clean (110) surface of tungsten, surface W atom (bonded to H and 10 W, and to C of the adsorbate; level with the adsorbate-free surface's top heavy atom) beside reacted GaEt3 (split into C4H10Ga (on W) and C2H5 (on W)), 0.88 nm⁻² coverage / r²SCAN on r²SCAN+rVV10 geometries (remark: other products may be lower) / Bader charge of W (ground state): 0.11 e / Bader charge of W (with the core hole, counting its charge): -0.47 e